[r2SCAN (our DFT code, relaxing)] Ru (10-12) GB containing a vacancy at its loose site: segregation energy per point defect = -0.423 eV, grain boundary excess volume = 0.896 angstrom, area-specific resistance = 0.8449 fΩ m²
[PET-MAD (a learned potential)] Σ7 twist (111) grain boundary in Cu with C in hole 1 and C in hole 2: segregation energy per point defect = -0.111 eV, grain boundary energy = 0.278 J/m^2, grain boundary excess volume = 0.383 angstrom
[r2SCAN (VASP, on a learned potential's structure, mesh ang: 32)] Si-doped Ir Σ7(123) grain boundary (interstitial site 1): segregation energy per point defect = -1.41 eV
[PET-MAD (a learned potential)] Σ13(320) grain boundary in molybdenum with oxygen replacing the host atom at the expanded site and sulfur replacing that at the compressed site: segregation energy per point defect = -1.78 eV, grain boundary energy = 0.0959 J/m^2, grain boundary excess volume = 0.904 angstrom
[PET-MAD (a learned potential)] a Σ17(410) grain boundary in Cu with its roomy atom taken out and its tight atom taken out: segregation energy per point defect = -0.335 eV, grain boundary excess volume = 0.842 angstrom
[r2SCAN (our DFT code, relaxing)] a (10-13) grain boundary in Ru with C in hole 1 and C for its roomy atom: segregation energy per point defect = -0.247 eV, grain boundary excess volume = 0.924 angstrom, area-specific resistance = 0.7148 fΩ m²
[PET-MAD (a learned potential)] Σ27(115) grain boundary in Rh with H at interstitial site 2 and substitutional P at the tight site: segregation energy per point defect = -0.484 eV, grain boundary excess volume = 1.05 angstrom
[r²SCAN] (10-14) GB in Ru (form II) with S_Ru at the loose site: segregation energy per point defect = -1.33 eV, grain boundary energy = 1.14 J/m^2, grain boundary excess volume = 0.803 angstrom, area-specific resistance = 0.7086 fΩ m²
[r²SCAN] 2× Mo Σ5(310) grain-boundary supercell with C inserted interstitially at site 3: segregation energy per point defect = -2.54 eV, grain boundary energy = 0.543 J/m^2, grain boundary excess volume = 0.351 angstrom, area-specific resistance = 1.007 fΩ m²
[r2SCAN (our DFT code, relaxing)] a Σ13(510) grain boundary in Cu with its roomy atom taken out and S for its tight atom: segregation energy per point defect = -0.44 eV, grain boundary excess volume = 1.10 angstrom, area-specific resistance = 0.5271 fΩ m²
[r²SCAN] N-doped Co Σ9(221) grain boundary (interstitial site 1): segregation energy per point defect = -0.674 eV, grain boundary excess volume = 0.425 angstrom
[PET-MAD (a learned potential)] B-decorated (11-22) grain boundary of Ru (interstitial site no. 1): segregation energy per point defect = -1.71 eV, grain boundary energy = -0.618 J/m^2, grain boundary excess volume = 0.270 angstrom
[PET-MAD (a learned potential)] Σ3(112) grain boundary in Mo with O in hole 1 and O in hole 2 and O for its tight atom, in a 2-fold cell: segregation energy per point defect = -1.87 eV, grain boundary energy = -3.11 J/m^2, grain boundary excess volume = 0.870 angstrom
[r²SCAN] P-doped Rh Σ11(113) GB (tight substitutional site): segregation energy per point defect = -0.895 eV, grain boundary energy = -0.693 J/m^2, grain boundary excess volume = 1.12 angstrom, area-specific resistance = 0.5851 fΩ m²
[PET-MAD (a learned potential)] Σ5(210) GB in Mo with interstitial B at site 1: segregation energy per point defect = -3.21 eV, grain boundary energy = -0.37 J/m^2, grain boundary excess volume = 0.408 angstrom
[r2SCAN (our DFT code, relaxing)] Σ5(310) GB in W with interstitial C at site 1: segregation energy per point defect = -2.79 eV, grain boundary energy = -0.403 J/m^2, grain boundary excess volume = 0.414 angstrom, area-specific resistance = 2.276 fΩ m²
[PET-MAD (a learned potential)] Σ13(134) rhodium grain boundary decorated with one silicon atom in each of interstitial voids 1 and 2: segregation energy per point defect = -1.49 eV, grain boundary excess volume = 0.742 angstrom
[r²SCAN] a (10-15) grain boundary in Ru with O in hole 3 and C for its roomy atom and S for its tight atom: segregation energy per point defect = -1.34 eV, grain boundary energy = -0.0214 J/m^2, grain boundary excess volume = 0.966 angstrom, area-specific resistance = 0.9123 fΩ m²
[PET-MAD (a learned potential)] Cl-doped Rh Σ11(113) grain boundary (substitution at the loose site): segregation energy per point defect = -0.95 eV, grain boundary energy = -0.841 J/m^2, grain boundary excess volume = 1.69 angstrom
[PET-MAD (a learned potential)] Σ5(210) grain boundary in Cu, second form, with C in hole 1 and O in hole 2 and O in hole 3: segregation energy per point defect = -0.78 eV, grain boundary energy = -0.256 J/m^2, grain boundary excess volume = 0.957 angstrom
[r²SCAN] a Σ9(221) grain boundary in Mo with its roomy atom taken out: segregation energy per point defect = -0.546 eV, grain boundary energy = 3.61 J/m^2, grain boundary excess volume = 0.847 angstrom
[LDA (VASP, on a learned potential's structure)] Σ3(111) grain boundary in Cu with O at interstitial site 2: segregation energy per point defect = -0.259 eV, grain boundary energy = -0.744 J/m^2
[r2SCAN (our DFT code, relaxing)] a Σ17(223) grain boundary in Cu, second form, with Si in hole 1 and Si in hole 2: segregation energy per point defect = -0.0165 eV, grain boundary energy = 0.895 J/m^2, grain boundary excess volume = 1.05 angstrom, area-specific resistance = 0.5059 fΩ m²
[PET-OMATPES (a learned potential)] Σ13(510) grain boundary in Co, second form, with S in hole 1 and B in hole 2: segregation energy per point defect = -1.76 eV, grain boundary energy = -0.23 J/m^2, grain boundary excess volume = 0.527 angstrom